Computed values

Tricarbonyl(trimethylenemethane)ruthenium adsorbed on a full inhibitor layer of 1,3-diisopropylimidazol-2-ylidene (bound by IiPr + H* → C9H17N2*; 0.7 per nm²) on model SiOCH: methylated a-SiO2, 2.8 Si-CH3 nm⁻², 1.4 OH nm⁻² (1.45 nm² cell) was studied in transition-state theory on rev-vdW-DF2//r2SCAN+rVV10 (remark: not checked against measurements; one patch of a glass that a learned potential made; the slab may have a lower form; with estimated vibrations), where its log10 k_des (k_des in s⁻¹) for desorption of the intact molecule at 150 °C equals 12.8.
Within transition-state theory on optB88-vdW//r2SCAN+rVV10, bis(ethylcyclopentadienyl)ruthenium adsorbed on a full inhibitor layer of butylsilane (bound by SiH3(nBu) → SiC4H11* + ½ H2; 6.1 per nm²) on bare Cu(111) (1.48 nm² cell) (remark: not checked against measurements; with estimated vibrations) is found to have a log10 k_des (k_des in s⁻¹) for desorption of the intact molecule at 150 °C of 11.4 and a log10 k_des (k_des in s⁻¹) for desorption of the intact molecule at 250 °C of 12.7.
H2 adsorbed on β-Si3N4(0001) with 6.0 OH and 6.0 NH per nm², carrying the product of O-H* + MoCp2H2 → O-MoH(C5H5)2* + H2 (1.50 nm² cell) was studied in transition-state theory on ωB97M-V//r2SCAN+rVV10 (remark: not checked against measurements; the slab has a lower form), where its log10 k_des (k_des in s⁻¹) for desorption of the intact molecule at 150 °C equals 12.5, its log10 k_des (k_des in s⁻¹) for desorption of the intact molecule at 250 °C equals 12.5, its log10 k_des (k_des in s⁻¹) for desorption of the intact molecule at 350 °C equals 12.5 and its log10 k_des (k_des in s⁻¹) for desorption of the intact molecule at 450 °C equals 12.5.
Tricarbonyl(trimethylenemethane)ruthenium adsorbed on a full inhibitor layer of benzenethiol (bound by PhSH → C6H5S* + ½ H2; 1.9 per nm²) on bare Ru(0001) (1.57 nm² cell) was studied in transition-state theory on rev-vdW-DF2//r2SCAN+rVV10 (remark: not checked against measurements; with estimated vibrations), where its log10 k_des (k_des in s⁻¹) for desorption of the intact molecule at 150 °C equals 12.8.
Bis(ethylcyclopentadienyl)ruthenium adsorbed on a full inhibitor layer of 3-hexyne (bound by hexyne + H* → C6H11*; 3.1 per nm²) on TiN(111), with a full layer of O in the places of the next N, and H on one O in three (1.62 nm² cell) was studied in transition-state theory on rev-vdW-DF2//r2SCAN+rVV10 (remark: not checked against measurements; with estimated vibrations), where its log10 k_des (k_des in s⁻¹) for desorption of the intact molecule at 150 °C equals 12.7.
Within transition-state theory on optB88-vdW//r2SCAN+rVV10, bis(ethylcyclopentadienyl)ruthenium adsorbed on a full inhibitor layer of butanethiol (bound by BuSH → C4H9S* + ½ H2; 6.1 per nm²) on clean (110) surface of tungsten (1.48 nm² cell) (remark: not checked against measurements; with estimated vibrations) is found to have a log10 k_des (k_des in s⁻¹) for desorption of the intact molecule at 150 °C of 12.3.
Within transition-state theory on HSE06-D3(BJ)//r2SCAN+rVV10, tetrakis(dimethylamido)hafnium adsorbed on a full inhibitor layer of butyltrihydroxysilane (bound by Si(nBu)(OH)3 + OH* → SiC4H11O3* + H2O; 4.2 per nm²) on amorphous HfO2 with 6.7 OH per nm² (1.19 nm² cell) (remark: not checked against measurements; one patch of a glass that a learned potential made; the reference layer relaxed to a lower form; with estimated vibrations) is found to have a log10 k_des (k_des in s⁻¹) for desorption of the intact molecule at 150 °C of 11.6.